Computed values

## S solute at the Σ5 (210)[001] STGB in bcc Mo, substitutional at Mo site, 1.13 solute atoms/nm²
DFT-r2SCAN results
minimum S-Mo distance: 2.41 Å
Bader charge of the S solute: -1.26 e
expansion normal to the boundary relative to the clean boundary: -0.03 Å